YKS2 [R-3m], (11-20)-oriented surface, thickness t = 8.1 Å by r²SCAN → conduction band minimum below the vacuum level 2.0 eV